Computed values

r2SCAN+rVV10 run on amorphous GeS2, reaction S-S + HCl → S-Cl + H-S of one molecule with one S-S bond, at one 2.06 Å bond picked for a low product, with the attacked S bonded to 1 S and 1 Ge, and the leaving S to 1 S and 1 Ge at an angle of 114° to the bond, with the molecule beside it, before it reacts (remark: a learned potential made the glass) finished: S(attacked)–S(leaving) distance = 2.06 Å, distance between the attacked S and the Cl of the molecule = 4.13 Å, Cl–H distance (Cl from the molecule, H the transferred atom) = 1.30 Å, distance d(S–H) between the leaving and transferred atoms = 7.08 Å